Computed values

Crystal	Space group	Theory	Result
Li$_2$CaP$_2$O$_7$	R32	r2SCAN + SOC	spin-splitting energy ΔE (VB) 8 meV; SOC-induced conduction-band spin splitting 0.00 meV
Mg-Zr-Co compound Mg$_2$ZrCo	P4mm	r2SCAN	optical dielectric constant (real part, 633 nm) 0.47; imaginary part of the dielectric constant at a wavelength of 633 nm 21